Computed values

We ran r2SCAN + SOC on ZrCu2Se2S (C2/m) and found that its r2SCAN+SOC band gap is 0.62 eV. We ran r2SCAN meta-GGA on CuAgSb (F-43m) and found that its Cu 3d electron count per atom (filled states) is 9.8, its E_F-referenced center of mass of the occupied Cu 3d partial DOS is -3.27 eV, its Ag 4d electron count per atom (filled states) is 9.8, its E_F-referenced center of mass of the occupied Ag 4d partial DOS is -4.87 eV, its Sb 5s electron count per atom (filled states) is 1.8 and its E_F-referenced center of mass of the occupied Sb 5s partial DOS is -9.55 eV. We ran r2SCAN meta-GGA on Ta10Ge6C (P-31m) and found that its Ta 5d electron count per atom (filled states) is 4.1, its E_F-referenced center of mass of the occupied Ta 5d partial DOS is -3.20 eV, its Ge 4s electron count per atom (filled states) is 1.2, its E_F-referenced center of mass of the occupied Ge 4s partial DOS is -10.34 eV, its Ge 4p electron count per atom (filled states) is 2.9 and its E_F-referenced center of mass of the occupied Ge 4p partial DOS is -4.50 eV. When BiNiMg (P4/nmm) is calculated with r2SCAN meta-GGA, the electronic density of states N(E_F) with SO coupling is 0.48 per eV per atom. When Ca2NiGa7 (P-4m2) is calculated with r2SCAN meta-GGA, the volume-specific absorption cross-section σ_abs/V of a small sphere in H₂O (400–700 nm) is 11 μm²/μm³ and the volume-specific absorption cross-section σ_abs/V of a small sphere in H₂O (700–1350 nm) is 5.6 μm²/μm³. When AuPdBa4 (C2/c) is calculated with r2SCAN+rVV10, the formation energy is -0.4 eV atom⁻¹. When Y4PdTe (Pnma) is calculated with r2SCAN meta-GGA, the electronic density of states N(E_F) with SO coupling is 0.60 per eV per atom. When Ti4GeSi3 (P21/m) is calculated with r2SCAN meta-GGA, the avg. Bader vol. (Ti) is 10.8 Å^3, the avg. Bader vol. (Ge) is 20.0 Å^3 and the avg. Bader vol. (Si) is 19.1 Å^3.